{"formula": "As substituting for Si at the metastable form of the coincidence interface of C54 TiSi2(001) with N-terminated wurtzite AlN(000-1)", "case": "one solute atom per 0.79 nm², matched at 4:9 surface cells, rotated by 0.1°, AlN strained by 2.5% and 1.9%, with a the shortest axis and c the longest", "xc": "r2SCAN", "remark": "not checked against measurements; an idealized interface, with no sites tried inside the AlN; the clean interface may be only metastable; a lower, rearranged form isn't counted; may depend strongly on the coverage; the conductor would break within itself first; the fracture surfaces are metastable", "free-surface segregation energy from a substitutional site in bulk TiSi2 (negative if bound) (solute on the TiSi2 fracture surface) [eV]": -0.86}